DFT results

Within r2SCAN, AlTi4Mo16S32 in P-43m is found to have a shear modulus of 39 GPa and a Young's modulus of 104 GPa.

tetragonal BMg2N4P in I-4 was studied in r2SCAN, where its shear modulus equals 119 GPa and its Young's modulus equals 301 GPa.

Within r2SCAN, triclinic AuBiEuO6Y in P-1 is found to have a shear modulus of 38 GPa and a Young's modulus of 103 GPa.

hexagonal BFe3Mn3Si2 in P-62m was studied in r2SCAN, where its shear modulus equals 103 GPa and its Young's modulus equals 253 GPa.

rhombohedral RuSe8Zn3 in R-3 was studied in r2SCAN, where its shear modulus equals 46 GPa and its Young's modulus equals 117 GPa.

Within r²SCAN+rVV10, rhombohedral Bi12FeRh3 in R-3 is found to have a shear modulus of 39 GPa and a Young's modulus of 99 GPa.

orthorhombic B2Co4ReW in Amm2 was studied in r2SCAN, where its shear modulus equals 149 GPa and its Young's modulus equals 384 GPa.

tetragonal Al3Ir3Mn2 in P4/mmm was studied in r2SCAN, where its shear modulus equals 101 GPa and its Young's modulus equals 253 GPa.

Within r²SCAN+U, monoclinic F5InMn2 in P2_1 is found to have a shear modulus of 17 GPa and a Young's modulus of 48 GPa.

monoclinic wolframite-type copper(II) tungstate in P2/c was studied in r²SCAN+U+rVV10, where its shear modulus equals 61 GPa and its Young's modulus equals 163 GPa.

When As2Se3 (amorphous) is measured, the shear modulus is 7.1 GPa (ultrasonic sound velocity). When As2Se3 (amorphous, glass) is measured, the Young's modulus is 18.3 GPa. Within r2SCAN, orthorhombic arsenic selenide in Pbcn is found to have a shear modulus of 3 GPa and a Young's modulus of 8 GPa.

tetragonal CrRh2V in I4/mmm was studied in r2SCAN, where its shear modulus equals 90 GPa and its Young's modulus equals 235 GPa.

Mg3IrO6 in R-3 was studied in r2SCAN, where its shear modulus equals 69 GPa and its Young's modulus equals 180 GPa.

Within r²SCAN+U, Mn3SiO8 in P2/m is found to have a shear modulus of 147 GPa and a Young's modulus of 372 GPa.

Within r2SCAN, monoclinic AlF2LuO2 in C2/c is found to have a shear modulus of 87 GPa and a Young's modulus of 220 GPa.

Within r²SCAN+U, monoclinic Cr12O17 in C2 is found to have a shear modulus of 111 GPa and a Young's modulus of 282 GPa.